Formula; Symmetry; Functional; Result
AuIn2PuO8; C2/m; r2SCAN+U; "electrons per atom (filled shells, Pu 6d) 1.6; band centre from the valence band top (filled shells, Pu 6d) -4.29 eV; electrons per atom (filled shells, Pu 5f) 4.7; band centre from the valence band top (filled shells, Pu 5f) -2.66 eV; electrons per atom (filled shells, O 2p) 4.7; band centre from the valence band top (filled shells, O 2p) -2.87 eV"
Ti5Rh6Ga; Immm; r2SCAN; "electrons per atom (filled shells, Ti 3d) 2.7; band centre from the Fermi level (filled shells, Ti 3d) -2.45 eV; electrons per atom (filled shells, Rh 4d) 8.3; band centre from the Fermi level (filled shells, Rh 4d) -3.23 eV; electrons per atom (filled shells, Ga 4s) 1.2; band centre from the Fermi level (filled shells, Ga 4s) -7.56 eV"
CaSnO3 (calcium stannate); C2/c; r2SCAN; "electrons per atom (filled shells, Sn 5s) 0.6; band centre from the valence band top (filled shells, Sn 5s) -6.36 eV; electrons per atom (filled shells, Sn 5p) 0.9; band centre from the valence band top (filled shells, Sn 5p) -3.52 eV; electrons per atom (filled shells, O 2p) 5.2; band centre from the valence band top (filled shells, O 2p) -1.65 eV"
Y4Pd3Pt; Pmm2; r2SCAN; "electrons per atom (filled shells, Y 4d) 1.9; band centre from the Fermi level (filled shells, Y 4d) -2.36 eV; electrons per atom (filled shells, Pd 4d) 9.3; band centre from the Fermi level (filled shells, Pd 4d) -3.39 eV; electrons per atom (filled shells, Pt 5d) 9.0; band centre from the Fermi level (filled shells, Pt 5d) -3.48 eV"
LaPaS3; Pnma; r2SCAN; "electrons per atom (filled shells, La 5d) 1.8; electrons per atom (filled shells, La 4f) 0.2; band centre from the Fermi level (filled shells, La 4f) -3.01 eV; electrons per atom (filled shells, Pa 6d) 2.4; electrons per atom (filled shells, Pa 5f) 1.7; band centre from the Fermi level (filled shells, Pa 5f) -1.27 eV"
PdIn6Ga2O8; Fm-3m; r2SCAN; "electrons per atom (filled shells, Pd 4d) 9.2; band centre from the valence band top (filled shells, Pd 4d) -2.77 eV; electrons per atom (filled shells, In 5s) 0.9; band centre from the valence band top (filled shells, In 5s) -4.13 eV; electrons per atom (filled shells, In 5p) 1.1; band centre from the valence band top (filled shells, In 5p) -2.93 eV"
Cu2AuGa2; C2/m; r2SCAN; "electrons per atom (filled shells, Ga 4p) 2.4; band centre from the Fermi level (filled shells, Ga 4p) -3.96 eV"
Zr3PdAl3Ge2; P-62m; r2SCAN; "electrons per atom (filled shells, Zr 4d) 3.2; band centre from the Fermi level (filled shells, Zr 4d) -2.38 eV; electrons per atom (filled shells, Pd 4d) 9.3; band centre from the Fermi level (filled shells, Pd 4d) -4.64 eV; electrons per atom (filled shells, Al 3p) 2.2; band centre from the Fermi level (filled shells, Al 3p) -3.90 eV"
CaFeInO4; Cmcm; r2SCAN+U; "electrons per atom (filled shells, O 2p) 5.1; band centre from the valence band top (filled shells, O 2p) -2.09 eV"
RhTiTe4; C2/m; r2SCAN+rVV10; "electrons per atom (filled shells, Rh 4d) 8.3; band centre from the Fermi level (filled shells, Rh 4d) -2.83 eV; electrons per atom (filled shells, Ti 3d) 2.8; band centre from the Fermi level (filled shells, Ti 3d) -2.35 eV; electrons per atom (filled shells, Te 5s) 1.9; band centre from the Fermi level (filled shells, Te 5s) -11.34 eV"
Ca2CoNbO6; P21/c; r2SCAN+U; "electrons per atom (filled shells, Co 3d) 7.1; band centre from the valence band top (filled shells, Co 3d) -2.13 eV; electrons per atom (filled shells, Nb 4d) 2.6; band centre from the valence band top (filled shells, Nb 4d) -3.96 eV; electrons per atom (filled shells, O 2p) 5.1; band centre from the valence band top (filled shells, O 2p) -2.50 eV"
C11H8CdClN3S; P-1; r2SCAN+rVV10; "electrons per atom (filled shells, H 1s) 0.7; band centre from the valence band top (filled shells, H 1s) -6.07 eV; electrons per atom (filled shells, S 3p) 4.3; band centre from the valence band top (filled shells, S 3p) -1.86 eV; electrons per atom (filled shells, Cl 3p) 5.7; band centre from the valence band top (filled shells, Cl 3p) -1.54 eV"
Ba7Ca5; Cmmm; r2SCAN; "electrons per atom (filled shells, Ba 5p) 6.0; band centre from the Fermi level (filled shells, Ba 5p) -14.59 eV"
TlCmTe2; R-3m; r2SCAN+rVV10; "electrons per atom (filled shells, Te 5s) 1.7; band centre from the valence band top (filled shells, Te 5s) -10.99 eV; electrons per atom (filled shells, Te 5p) 4.4; band centre from the valence band top (filled shells, Te 5p) -2.46 eV"
NiRh4In5; P4/mmm; r2SCAN; "electrons per atom (filled shells, In 5p) 2.1; band centre from the Fermi level (filled shells, In 5p) -4.22 eV"
BaMnSn2F8; P-1; r2SCAN+U+rVV10; "electrons per atom (filled shells, Ba 5p) 5.9; band centre from the valence band top (filled shells, Ba 5p) -11.45 eV; electrons per atom (filled shells, Mn 3d) 5.1; band centre from the valence band top (filled shells, Mn 3d) -2.18 eV; electrons per atom (filled shells, Sn 5s) 1.7; band centre from the valence band top (filled shells, Sn 5s) -3.76 eV"
Zr6CoRh5; Immm; r2SCAN; "electrons per atom (filled shells, Zr 4d) 2.9; band centre from the Fermi level (filled shells, Zr 4d) -2.89 eV; electrons per atom (filled shells, Co 3d) 7.7; band centre from the Fermi level (filled shells, Co 3d) -2.57 eV; electrons per atom (filled shells, Rh 4d) 8.3; band centre from the Fermi level (filled shells, Rh 4d) -3.27 eV"
NaIn2CrCl6; P21/c; r2SCAN+U+rVV10; "electrons per atom (filled shells, In 5s) 1.9; band centre from the valence band top (filled shells, In 5s) -1.77 eV; electrons per atom (filled shells, In 5p) 0.7; electrons per atom (filled shells, Cr 3d) 4.4; band centre from the valence band top (filled shells, Cr 3d) -3.05 eV; electrons per atom (filled shells, Cl 3p) 5.5"
PaOI2; R3m; r2SCAN+rVV10; "electrons per atom (filled shells, I 5p) 5.1; band centre from the valence band top (filled shells, I 5p) -3.42 eV"
Rb2AgInCl6; R-3; r2SCAN+rVV10; "electrons per atom (filled shells, Rb 4p) 6.0; band centre from the valence band top (filled shells, Rb 4p) -9.56 eV; electrons per atom (filled shells, Ag 4d) 9.9; band centre from the valence band top (filled shells, Ag 4d) -1.87 eV; electrons per atom (filled shells, In 5s) 0.8; band centre from the valence band top (filled shells, In 5s) -7.13 eV"
CoAuS2; R-3m; r2SCAN; "electrons per atom (filled shells, Au 5d) 9.5; band centre from the valence band top (filled shells, Au 5d) -3.57 eV; electrons per atom (filled shells, Co 3d) 7.7; band centre from the valence band top (filled shells, Co 3d) -2.01 eV; electrons per atom (filled shells, S 3p) 4.5; band centre from the valence band top (filled shells, S 3p) -4.23 eV"
LaCuF6; R-3m; r2SCAN; "electrons per atom (filled shells, La 5d) 0.8; band centre from the valence band top (filled shells, La 5d) -2.76 eV; electrons per atom (filled shells, La 4f) 0.2; band centre from the valence band top (filled shells, La 4f) -2.05 eV; electrons per atom (filled shells, Cu 3d) 8.7; band centre from the valence band top (filled shells, Cu 3d) -3.14 eV"
Sn4GeS6; Cc; r2SCAN+rVV10; "electrons per atom (filled shells, S 3p) 4.6; band centre from the valence band top (filled shells, S 3p) -3.03 eV"
CuFeBr4; I-4; r2SCAN+U+rVV10; "electrons per atom (filled shells, Cu 3d) 9.8; band centre from the valence band top (filled shells, Cu 3d) -0.80 eV; electrons per atom (filled shells, Fe 3d) 6.0; band centre from the valence band top (filled shells, Fe 3d) -6.14 eV; electrons per atom (filled shells, Br 4p) 5.5; band centre from the valence band top (filled shells, Br 4p) -2.89 eV"
Y3Pd12Sb; P4/mmm; r2SCAN; "electrons per atom (filled shells, Y 4d) 2.0; band centre from the Fermi level (filled shells, Y 4d) -2.81 eV; electrons per atom (filled shells, Pd 4d) 9.3; band centre from the Fermi level (filled shells, Pd 4d) -2.71 eV; electrons per atom (filled shells, Sb 5s) 1.6; band centre from the Fermi level (filled shells, Sb 5s) -9.94 eV"
CrSnSbO6; P42nm; r2SCAN+U; "electrons per atom (filled shells, Sb 5s) 0.7; band centre from the valence band top (filled shells, Sb 5s) -8.84 eV; electrons per atom (filled shells, Sb 5p) 1.1; band centre from the valence band top (filled shells, Sb 5p) -5.41 eV; electrons per atom (filled shells, O 2p) 5.0; band centre from the valence band top (filled shells, O 2p) -3.30 eV"
PbGe5Br12; C2/m; r2SCAN+rVV10; "electrons per atom (filled shells, Pb 6s) 2.0; band centre from the valence band top (filled shells, Pb 6s) -6.73 eV; electrons per atom (filled shells, Pb 6p) 1.4; electrons per atom (filled shells, Ge 4s) 2.0; band centre from the valence band top (filled shells, Ge 4s) -6.09 eV; electrons per atom (filled shells, Ge 4p) 1.6"
C6H10N8S2; C2/c; r2SCAN+rVV10; "electrons per atom (filled shells, C 2p) 2.8; band centre from the valence band top (filled shells, C 2p) -5.35 eV; electrons per atom (filled shells, H 1s) 0.7; band centre from the valence band top (filled shells, H 1s) -5.39 eV; electrons per atom (filled shells, N 2p) 3.1; band centre from the valence band top (filled shells, N 2p) -4.40 eV"
C6H12N2O7Te; P-1; r2SCAN+rVV10; "electrons per atom (filled shells, C 2p) 2.7; band centre from the valence band top (filled shells, C 2p) -4.62 eV; electrons per atom (filled shells, H 1s) 0.5; band centre from the valence band top (filled shells, H 1s) -6.00 eV; electrons per atom (filled shells, O 2p) 5.0; band centre from the valence band top (filled shells, O 2p) -2.86 eV"
CsNaNpI6; P-31c; r2SCAN+U; "electrons per atom (filled shells, Cs 5p) 6.0; band centre from the valence band top (filled shells, Cs 5p) -7.25 eV; electrons per atom (filled shells, Np 6d) 2.3; electrons per atom (filled shells, Np 5f) 3.9; band centre from the valence band top (filled shells, Np 5f) -1.20 eV; electrons per atom (filled shells, I 5p) 5.4"
Zr2TaZn; P4/mmm; r2SCAN; "electrons per atom (filled shells, Zr 4d) 3.3; band centre from the Fermi level (filled shells, Zr 4d) -1.47 eV; electrons per atom (filled shells, Ta 5d) 4.1; band centre from the Fermi level (filled shells, Ta 5d) -1.28 eV; electrons per atom (filled shells, Zn 3d) 9.9; band centre from the Fermi level (filled shells, Zn 3d) -7.13 eV"
NaNpTe2O8; P-1; r2SCAN; "electrons per atom (filled shells, Np 6d) 1.7; band centre from the valence band top (filled shells, Np 6d) -3.97 eV; electrons per atom (filled shells, Np 5f) 3.6; band centre from the valence band top (filled shells, Np 5f) -2.55 eV; electrons per atom (filled shells, Te 5s) 1.4; band centre from the valence band top (filled shells, Te 5s) -8.14 eV"